First-principles data

| Formula | Symmetry | Functional | Result |
|---|---|---|---|
| Sr₄Zn₂AlSi₅ | No. 187 | DFT (r2SCAN) | unscreened intraband plasma energy 3.78 eV; smallest principal value of unscreened ħω_p 0.31 eV; lowest plasmon frequency 12.61 eV; solar energy absorption of an opaque layer 55 %; luminous transmittance of a 10 nm thick film 43 %; hyperbolic window width 0.61 eV |
| Y₃Ni₂Cu₉ | No. 71 | DFT (r2SCAN) | unscreened intraband plasma energy 3.81 eV; smallest principal value of unscreened ħω_p 2.97 eV; lowest plasmon frequency 12.66 eV; negative of the ratio of the real to the imaginary part of the permittivity at 633 nm 0.52; solar energy absorption of an opaque layer 34 %; luminous transmittance of a 10 nm thick film 28 % |
| Ca6Sn2NSe | Fm-3m | r²SCAN+rVV10 | unscreened intraband plasma energy 2.55 eV; lowest plasmon frequency 5.88 eV; solar energy absorption of an opaque layer 68 %; luminous transmittance of a 10 nm thick film 39 %; mean imaginary part of the interband dielectric function from 800 to 2500 nm 3.1 |
| Sr₅Mg₄Ag | No. 123 | DFT (r2SCAN) | unscreened intraband plasma energy 4.27 eV; smallest principal value of unscreened ħω_p 4.04 eV; lowest plasmon frequency 8.57 eV; negative of the ratio of the real to the imaginary part of the permittivity at 633 nm 0.17; solar energy absorption of an opaque layer 35 %; luminous transmittance of a 10 nm thick film 36 % |